| Formula | Case | Theory | Remark | ⁷¹Ga NMR quadrupolar coupling parameter C_Q [MHz] | Electric field gradient asymmetry parameter |
|---|---|---|---|---|---|
| InGaZnO₄ (amorphous, low density, 5.53 g/cm³) | Ga atom (bonded to 4 O at 1.81 to 1.90 Å), quenched sample no. 6, free of defects | r²SCAN | such values missed their lab check; a learned potential made the glass; the sign means little, as η is near 1 | 20.3 | 0.91 |